First-principles data

CrKF₆ [R3̄, rhombohedral], 120° spiral spin structure; GGA-PBEsol; largest atomic spin magnetic moment: 0.806 μ_B; total energy with respect to the solution started from parallel spins: 21.80 meV per Cr atom
Fe₂P₂O₇ [P2₁/c, monoclinic]; HISS; largest atomic spin magnetic moment: 3.629 μ_B
VMgO₃ [R3̄, rhombohedral], magnetic moments reversed on every other (101̄0) plane; PBEsol+SOC; largest atomic spin magnetic moment: 0.797 μ_B; maximum absolute m_orb over all atomic sites: 0.023 μ_B
TiYF₆ [Fm3̄m, cubic], +1% biaxial strain parallel to (110); r²SCAN; largest atomic spin magnetic moment: 0.903 μ_B
Re₂Pt₂Se₅Te₃ [P3m1, trigonal]; rev-vdW-DF2 (remark: doubtful); largest atomic spin magnetic moment: 0.403 μ_B
Al₃FeZr₂ [P6₃/mmc, hexagonal]; optB86b-vdW (remark: not the ground state; doubtful); largest atomic spin magnetic moment: 0.457 μ_B
Co2Pt [C2/m], spins parallel; r²SCAN; largest atomic spin magnetic moment: 2.054 μ_B
CuNa₂F₄ [P2₁/c, monoclinic], +1.2% biaxial strain parallel to (010); GGA-PBEsol; largest atomic spin magnetic moment: 0.703 μ_B; E_strained − E_unstrained: 0.651 meV/atom; average in-plane stress (tensile positive): 0.928 GPa
C₁₄H₁₀Br₄FeS₉ [P1̄, triclinic]; HSE06+D3(BJ); largest atomic spin magnetic moment: 3.984 μ_B
Cd₃Mn₉CN₂ [P3̄m1, trigonal]; HSEsol; largest atomic spin magnetic moment: 3.633 μ_B
Cu₃FeC₆N₆ [P3̄1m, trigonal], -1% biaxial strain parallel to (112̄0); HSE; largest atomic spin magnetic moment: 0.945 μ_B
SrCrF4 [I4/mcm], spins ferromagnetic; M05-2X; largest atomic spin magnetic moment: 3.765 μ_B